Calculated properties

| crystal | symmetry | case | method | remark | result |
|---|---|---|---|---|---|
| amorphous 1:3:2 indium-gallium-zinc oxide | - | O atom (bonded to 2 Ga and 1 Zn; 2.87 Å from the defect) at an O vacancy holding two H (charge 0; as two H on metals; the missing O was bonded to 2 Ga and 2 Zn; nearest metals Zn at 1.9 Å, Ga at 2.0 Å, Ga at 2.1 Å, Zn at 2.4 Å and Zn at 3.4 Å) | r²SCAN | not checked against measurements; a learned potential made the glass; with the core hole its sign may differ | O 1s binding energy shift without final-state effects, relative to the O average in the defect-free film 0.27 eV; defect-induced initial-state shift in the O 1s binding energy of the same atom 0.03 eV |
| surface formed by adsorbing HBr on bare Cu₂O(111) at an areal density of 4.8 nm⁻² | - | 1.24 nm² surface cell | r²SCAN+rVV10 | a rebuilt layer, which a real surface needn't reach; from a provisional projection | mean ICOHP of the intact back bonds to Cu, O before the modification (surface Cu bonded to 1 Br of the added atoms) -1.29 eV; mean ICOHP of the intact back bonds to Cu, O after the modification (surface Cu bonded to 1 Br of the added atoms) -1.07 eV |
| ferroelectric orthorhombic hafnia | - | Al–Y defect pair (Al_Hf–Y_Hf), charge -1, spin 1/2, about C1 symmetry, nucleus: O with 2 Hf at 2.05 to 2.09 Å and 1 Y at 2.13 Å, 2.93 Å from the atom with the most spin | r²SCAN on HSE06 geometries | this charge is never the stable one; the electron may be partly the host's own; the sign means little, as η is near 1 | oxygen-17 quadrupole coupling constant (QCC) 1.57 MHz |
| thermal ALD of CuAl on Al/Cu-terminated η2-CuAl(001) (axes b < c < a) from [CuI]3, then AlH3(N(CH3)3) | - | doses: 10 Pa for 2 s then 100 Pa for 10 s, with 5 s purges | a mean-field microkinetic model on r²SCAN+rVV10//rev-vdW-DF2 (worse than guessing on published processes) | this model missed its lab check; growth may be false or begin too cold, as the functionals may put it too far downhill; growth from the precursor alone may be false; unlimited, CVD-like growth from an endless supply of gas, off the film's composition; the co-reactant alone keeps depositing its own metal | net Al loading per cycle at T = 300 °C 120000 atoms/nm²; net Cu loading per cycle at T = 300 °C 2600 atoms/nm²; net Al loading per cycle at T = 400 °C 3.2e+06 atoms/nm²; net Cu loading per cycle at T = 400 °C 40000 atoms/nm² |
| bare WC(0001), ending in W | - | ordered monolayer of the thiol C18H38S (R-SH → RS* + ½ H2, R = octadecyl), 2-molecule cell, 3.9 molecules/nm² | optB88-vdW on rev-vdW-DF2 geometries | not checked against measurements | ΔE_rxn per molecule (vs uncoated surface + gas, negative if favourable) -4.56 eV |
| otherwise clean AlAs(110) surface | - | reaction H* + H* → H2(g) (recombinative desorption) at two top atoms that face each other across a trough (Al-H and As-H), 1.36 nm² supercell | r²SCAN+rVV10 | - | zero-point vibrational energy correction to the activation barrier -0.10 eV; ΔZPE (reactants → separated products) -0.11 eV |
| V_O–H complex near the a-Hf₀.₅Zr₀.₅O₂/a-SiO₂ interface | - | d_int = 1.2 Å (in a-Hf₀.₅Zr₀.₅O₂, from interface #1) | HISS | one site in one model; a nearby site is lower; a lower state of another sort isn't counted; a lower structure may be missing; the passivant doesn't stay bonded at the defect; includes a wider rearrangement of the stack; not checked against measurements | ΔE_pass relative to H₂ molecules, EF at mid-gap of a-Hf₀.₅Zr₀.₅O₂ (negative = exothermic) -1.09 eV |
| Σ5 (210)[001] symmetric tilt grain boundary in CsCl-type NiAl | - | loading along the GB normal at 0 K, no Poisson relaxation, 88-site bicrystal cell, narrowest dimension 5.7 Å, GB separation 14 Å, cutoff 450 eV, strain from clean bicrystal length L0, σ > 0 in tension | PBEsol | - | normal component of stress at 0% extension 0.2 GPa; normal component of stress at 3% extension 7.2 GPa; normal component of stress at 6% extension 11.9 GPa; normal component of stress at 9% extension 15.7 GPa; normal component of stress at 12% extension 18.8 GPa; normal component of stress at 13.5% extension 19.9 GPa |
| cubic niobium mononitride (NbN) | #225 | compression ∥ [100], all other σij = 0 | r²SCAN | in r2SCAN the structure is unstable, or nearly so, even before it's strained | E_strain at 12% compressive strain 500.3 meV per atom; E_strain at 14% compressive strain 738.9 meV per atom; E_strain at 16% compressive strain 1049.5 meV per atom; E_strain at 18% compressive strain 1440.3 meV per atom; E_strain at 20% compressive strain 1931.2 meV per atom; E_strain at 22% compressive strain 2529.9 meV per atom |
| H/Si(111) (initially one H atop each surface Si) with 2.6 × 10¹⁴ cm⁻² of added HCl | - | recoil ejection of Si from the surface, kick along the outward normal to the Si atom and not to its ligands, which has 1 Si-Si and 3 Si-Cl bonds to the surface or its ligands and lies 0.82 Å below the highest atom, 1.15 nm² cell at 0 K, one trajectory after a recoil of 4.707 eV, the departing fragment being the kicked atoms with any ligands that hung on them, less any that have broken away | r²SCAN molecular dynamics | - | spin moment integrated in the departing fragment's atomic spheres at 49.21 fs 0.51 μB |
| wurtzite AlN | P63mc | C on N's site next to C on N's site, in its lowest form at each charge | HSE06 | not checked against measurements | relaxation volume ΔV_rel of the -1 charge state, Fermi energy at the valence band edge 7.8 Å³; defect relaxation volume in charge state -1 at EF = E_CBM 0.8 Å³; biaxial strain coefficient of the formation energy ((001) plane, tensile strain positive) in charge state -1, Fermi energy at the valence-band maximum -316 meV/%; lowest slope of formation energy vs. tensile strain among defect orientations, uniaxial stress along [100], charge -1, Fermi level at the valence band maximum -119 meV/%; max ∂E_form/∂ε for [100] uniaxial stress, tension positive, maximum taken over orientations, charge state q = -1, εF = VBM -109 meV/% |
| a-In-Zn-O (cation ratio In:Zn = 1:5) | - | O atom (bonded to 1 In and 3 Zn; 3.52 Å from the defect) at interstitial H (charge -1; as a hydroxyl; nearest metals Zn at 2.5 Å, Zn at 2.5 Å, Zn at 2.5 Å, Zn at 2.6 Å and Zn at 3.1 Å) | r²SCAN | not checked against measurements; a learned potential made the glass; it may ionize in a larger cell; metals trap two of the electrons, and in HSE06 such forms are almost never as stable as charge +1; without the cell's charged background, about 0.2 eV higher per unit of positive charge; with the core hole its sign may differ | O 1s binding energy shift without final-state effects, relative to the O average in the defect-free film -0.52 eV; defect-induced initial-state shift in the O 1s binding energy of the same atom 0.12 eV |
| rhombohedral PZT 50/50 (Pb₂ZrTiO₆) | #160 | Co in an interstitial position (Coᵢ) | r²SCAN | a lower state may be missing | number of unpaired electrons per defect of charge +7 4; number of unpaired electrons per defect of charge +5 2; number of unpaired electrons per defect of charge +3 2; number of unpaired electrons per defect of charge +2 1; number of unpaired electrons per defect of charge 0 1; number of unpaired electrons per defect of charge -1 0.0 |
| amorphous In-Ga oxide (In:Ga = 1:2) | - | In atom (bonded to 6 O; 3.83 Å from the defect) at interstitial H (charge -1; as H on metal; nearest metals In at 1.7 Å, In at 2.3 Å, Ga at 3.0 Å, In at 3.1 Å and Ga at 3.1 Å) | HSE06 on r²SCAN geometries | such values missed their lab check, which had only other elements; a learned potential made the glass; usually not the lowest form at this charge | nuclear quadrupole interaction constant C_Q(¹¹⁵In) -267 MHz |
| MgZnO₂:Ce (space group Pmc2₁) with Ce substituting 12.5% of Zn, [Ce_Zn] = 2.6×10²¹ cm⁻³ | - | ordered-alloy model without spin-orbit coupling, periodic arrangement of neutral dopant atoms, undoped bulk r2SCAN cell dimensions | TASK on r²SCAN geometries | not checked against measurements; its carriers are neither clearly free nor bound | dopant-induced shift ΔE of the lowest-lying sublevel of the minority-spin valence-band edge -0.489 eV; minority-spin spectral weight of the lowest VBM sublevel 8 %; energy of the second-lowest minority-spin VBM-derived level relative to the undoped VBM -0.093 eV; spectral weight of the 2nd-lowest sublevel of the split VB edge for minority spin 77 % |
| B-Gd codoped zincblende AlN with 8.33% and 8.33% of the cations replaced, respectively | - | zero stress, one Al₄₀B₄Gd₄N₄₈ special quasirandom structure (SQS) | r²SCAN+rVV10 | - | volume per cation 21.08 Å³ |